Simulation summary

Crystal & System & Method & Remark & Result \\
\hline
[NbOF$_{2}$(OH)$_{2}$(H$_{2}$O)]⁻(aq) & singlet with an octahedral ligand arrangement & B3LYP-D4/C-PCM with 12 explicit outer waters & - & average first-shell Nb–F distance 2.006 Å; mean distance from niobium to its oxo oxygen atoms 1.750 Å; mean Nb–OH bond distance 1.982 Å; average Nb–O$_{w}$ bond distance 2.370 Å; number of hydrogen bonds donated to outer-sphere water molecules 4; number of hydrogen bonds accepted from outer-sphere water molecules 6 \\
[NbOF$_{4}$(OH)]²⁻ in aqueous solution & singlet with an octahedral ligand arrangement & B3LYP-D4/C-PCM with 12 explicit outer waters & - & average first-shell Nb–F distance 2.017 Å; mean distance from niobium to its oxo oxygen atoms 1.766 Å; mean Nb–OH bond distance 1.986 Å; number of hydrogen bonds donated to outer-sphere water molecules 1; number of hydrogen bonds accepted from outer-sphere water molecules 8 \\
aqueous [NbF4(OH)(H2O)] & octahedral, singlet & B3LYP-D4/C-PCM with 12 explicit outer waters & a species often fell apart among outer waters & average first-shell Nb–F distance 1.933 Å; mean Nb–OH bond distance 1.809 Å; average Nb–O$_{w}$ bond distance 2.199 Å; number of hydrogen bonds donated to outer-sphere water molecules 3; number of hydrogen bonds accepted from outer-sphere water molecules 3 \\